Calculated properties

r²SCAN run on MoCuAl4 in I4/mmm finished: N(E) within ~0.2 eV of EF = 0.147 states/eV per atom, ħω_p (directional average) = 4.383 eV, free-carrier plasma energy in the ab plane = 4.188 eV, Drude plasma energy ħω_p along the c axis = 4.749 eV, direction-averaged resistivity scaling figure of merit (ρ0λ) = 24.14 10⁻¹⁶ Ω m², (ρλ)_ab = 28.66 10⁻¹⁶ Ω m²